Computed values

Bi2VAsO8 [I-4] was studied in r²SCAN, where its onset of strong absorption (10 per μm) equals 2.882 eV, its reflectance at 589 nm equals 19.92 %, its refractive index at 589 nm equals 2.612, its extinction coefficient at 589 nm equals 0.000, its refractive index at 193 nm equals 2.441 and its extinction coefficient at 193 nm equals 1.448.

Within r²SCAN, Ca5B3O9F [Cm] is found to have an onset of strong absorption (10 per μm) of 6.848 eV, a reflectance at 589 nm of 6.661 %, a refractive index at 589 nm of 1.696, an extinction coefficient at 589 nm of 0.000, a refractive index at 193 nm of 2.070 and an extinction coefficient at 193 nm of 0.092.

Ba1 Li2 O4 Si1 [I$\bar{4}$2m, tetragonal] (+2% biaxial strain in (100), no Poisson relaxation) was studied in GW (G0W0@HSE06), where its onset of strong absorption (10 per μm) equals 8.426 eV, its reflectance at 589 nm equals 5.994 %, its refractive index at 589 nm equals 1.648, its extinction coefficient at 589 nm equals 0.000, its refractive index at 193 nm equals 1.812 and its extinction coefficient at 193 nm equals 0.000.

Within r²SCAN, Ga2 Li1 P1 Se2 [I$\bar{4}$m2, tetragonal] is found to have an onset of strong absorption (10 per μm) of 3.052 eV, a reflectance at 589 nm of 23.91 %, a refractive index at 589 nm of 2.911, an extinction coefficient at 589 nm of 0.082, a refractive index at 193 nm of 2.085 and an extinction coefficient at 193 nm of 2.208.